a free-standing (001) film of 4 cation layers cut from antipolar orthorhombic (Pbca) ZrO2, indexed on a 10.1 × 5.3 × 5.1 Å cell, bare by r²SCAN+rVV10 (remark: not checked against measurements; it may have no barrier to the lower form; only metastable) → mean bond length of O bound to 2 cations (at the surface) 2.00 Å, mean Bader charge of O bound to 2 cations (at the surface) -1.26 e, mean bond length of O bound to 3 cations (at the surface) 2.13 Å, mean Bader charge of O bound to 3 cations (at the surface) -1.33 e, mean bond length of O bound to 4 cations (at the surface) 2.24 Å, mean Bader charge of O bound to 4 cations (at the surface) -1.36 e
unsupported 8-cation-layer (111) slab cleaved from ferroelectric o-HfO2 (Pca21), in-plane variable-cell relaxation, area A taken as cut, bare surfaces, polar axis ∥ [001] by r²SCAN+rVV10 (remark: not checked against measurements) → mean bond length of O bound to 2 cations (at the polarization's positive face) 2.01 Å, mean Bader charge of O bound to 2 cations (at the polarization's positive face) -1.29 e, mean bond length of O bound to 3 cations (at the polarization's positive face) 2.16 Å, mean Bader charge of O bound to 3 cations (at the polarization's positive face) -1.34 e, mean bond length of O bound to 4 cations (at the polarization's positive face) 2.17 Å, mean Bader charge of O bound to 4 cations (at the polarization's positive face) -1.34 e